First-principles data

When CeMnGe (P4/nmm) is calculated with HSE06, the electronic DOS in a window of about ±0.4 eV centered on the Fermi energy is 0.735 states/eV per atom.
When Nb3Si2 (P4/mbm) is calculated with LDA (VWN), the electronic DOS in a window of about ±0.4 eV centered on the Fermi energy is 0.601 states/eV per atom.